First-principles data

Within r2SCAN+DMFT on the frontier bands at 600 K, RuCaSr2O6 [#14] (bands: r2scan, kelvin: 600) is found to have an instantaneous local moment along one axis by DMFT on the frontier bands of 1.99 μB.
Within r2SCAN+DMFT on the frontier bands at 600 K, CrSrTeO6 [#5] (bands: r2scan, kelvin: 600) is found to have an instantaneous local moment along one axis by DMFT on the frontier bands of 2 μB.
Within r2SCAN+DMFT on the frontier bands at 600 K, RhNa2TeO6 [#146] (bands: r2scan, kelvin: 600) is found to have an instantaneous local moment along one axis by DMFT on the frontier bands of 1 μB.